Computed values

L11 PtCu [R-3m] was studied in DFT (PBEsol), where its density of states within about 0.2 eV of the Fermi level equals 0.425 states/eV per atom and its mean Fermi velocity equals 7.442 10⁵ m/s.
Within DFT (PBE), ditantalum silicide [I4/mcm, no. 140] is found to have a density of states within about 0.2 eV of the Fermi level of 0.553 states/eV per atom.
L1₀-ordered AuAg(110) (8.2 Å film) was studied in DFT (PBE), where its density of states within about 0.2 eV of the Fermi level equals 0.291 states/eV per atom.
Within PBE+D3(BJ), Cu3Al2(001) [C2/m, no. 12] (4.2 Å film) is found to have a density of states within about 0.2 eV of the Fermi level of 0.455 states/eV per atom.
Within DFT (PBEsol), hcp lithium metal(0001) [P6_3/mmc, no. 194] (10.0 Å film) is found to have a density of states within about 0.2 eV of the Fermi level of 0.518 states/eV per atom.
Within DFT (PBE), SrAg2AlSb(100) [I4mm, no. 107] (6.7 Å film) (remark: doubtful) is found to have a density of states within about 0.2 eV of the Fermi level of 0.363 states/eV per atom.
Ag3Al(100) [Pmmn, no. 59] (9.2 Å film) was studied in r2SCAN+rVV10 (remark: doubtful), where its density of states within about 0.2 eV of the Fermi level equals 0.302 states/eV per atom.
The (11-20) surface of Zr2CN [R-3m] (4.9 Å film) was studied in r2SCAN meta-GGA, where its density of states within about 0.2 eV of the Fermi level equals 0.355 states/eV per atom.
Within WC, Rb3Bi [P6_3/mmc, no. 194] (remark: doubtful) is found to have a density of states within about 0.2 eV of the Fermi level of 0.068 states/eV per atom.
WMoN(100) [I-4m2, no. 119] (6.3 Å film) was studied in DFT (PBEsol), where its density of states within about 0.2 eV of the Fermi level equals 0.619 states/eV per atom.
Within DFT (PBE), the (100) surface of PdNiGe [P4/nmm] (3.6 Å film) (remark: doubtful) is found to have a density of states within about 0.2 eV of the Fermi level of 0.431 states/eV per atom.
RuNiAl2 [P4/mmm] was studied in DFT (PBE), where its density of states within about 0.2 eV of the Fermi level equals 0.349 states/eV per atom, its mean Fermi velocity equals 5.321 10⁵ m/s, its shear modulus (Hill average) equals 101.0 GPa, its Young's modulus (Hill average) equals 254.2 GPa, its elastic constant C11 equals 280.9 GPa and its elastic constant C12 equals 126.5 GPa.
A sheet of TaSTe [R3m] (2 layers) was studied in DFT-LDA, where its density of states within about 0.2 eV of the Fermi level equals 0.747 states/eV per atom.
The (101) surface of CoNiSi4 [P4/mmm] (12.3 Å film) was studied in DFT (PBEsol), where its density of states within about 0.2 eV of the Fermi level equals 0.261 states/eV per atom.
Within r2SCAN meta-GGA, the (010) surface of Pd2SiGe [Pmc21] (18.5 Å film) is found to have a density of states within about 0.2 eV of the Fermi level of 0.373 states/eV per atom.
Within DFT (PBE), the (11-20) surface of MoSiC2 [P63mc] (7.8 Å film) is found to have a density of states within about 0.2 eV of the Fermi level of 0.506 states/eV per atom.